LAK gives Sr$_2$Au$_6$Zn$_3$ in No. 167 (r2SCAN structure) an average carrier speed at the Fermi level of 7.15 ×10⁵ m/s. DFT-HSE06 predicts that zirconium tritelluride in No. 11 (r2SCAN structure, axes b < a < c) (remark: without dispersion, so weakly bound layers or chains may lie too far apart) has an average carrier speed at the Fermi level of 5.04 ×10⁵ m/s. DFT-r2SCAN gives MoAl$_5$ in No. 182 (r2SCAN structure) an average carrier speed at the Fermi level of 7.45 ×10⁵ m/s. DFT-r2SCAN gives Pd5AgP in P4/mmm (r2SCAN structure) an average carrier speed at the Fermi level of 6.55 ×10⁵ m/s. r2SCAN+SOC predicts that Nb$_5$Pd$_4$P$_4$ in No. 87 (r2SCAN structure) has an average carrier speed at the Fermi level of 3.21 ×10⁵ m/s. r2SCAN+SOC predicts that Y3Ge4 in Cmcm (r2SCAN structure, axes a < b < c) has an average carrier speed at the Fermi level of 5.53 ×10⁵ m/s. DFT-PBEsol gives CaPdIn in No. 62 (r2SCAN structure, axes b < a < c) an average carrier speed at the Fermi level of 6.22 ×10⁵ m/s. r2SCAN+SOC predicts that La$_3$Ru$_8$B$_6$ in No. 69 (r2SCAN structure, axes a < b < c) has an average carrier speed at the Fermi level of 2.68 ×10⁵ m/s. DFT-r2SCAN gives Li$_7$Pb$_2$ in No. 164 (r2SCAN structure) an average carrier speed at the Fermi level of 7.01 ×10⁵ m/s. r2SCAN+SOC gives antiperovskite La3AlN in Pm-3m (r2SCAN structure) (remark: without dispersion, so weakly bound layers or chains may lie too far apart) an average carrier speed at the Fermi level of 4.90 ×10⁵ m/s. LAK predicts that Li$_4$La$_3$Ge$_4$ in No. 71 (r2SCAN structure, axes a < b < c) has an average carrier speed at the Fermi level of 4.57 ×10⁵ m/s. DFT-PBEsol gives YIr$_4$B$_4$ in No. 86 (r2SCAN structure) an average carrier speed at the Fermi level of 3.47 ×10⁵ m/s. LAK gives Li2AgAl in F-43m (r2SCAN structure) an average carrier speed at the Fermi level of 11.2 ×10⁵ m/s. DFT-r2SCAN predicts that niobium tetratelluride in No. 124 (r2SCAN structure) (remark: without dispersion, so weakly bound layers or chains may lie too far apart) has an average carrier speed at the Fermi level of 4.84 ×10⁵ m/s. LAK gives LaCu$_2$ in No. 191 (r2SCAN structure) an average carrier speed at the Fermi level of 6.39 ×10⁵ m/s. DFT-r2SCAN predicts that Re7B3 in P63mc (r2SCAN structure) has an average carrier speed at the Fermi level of 3.22 ×10⁵ m/s.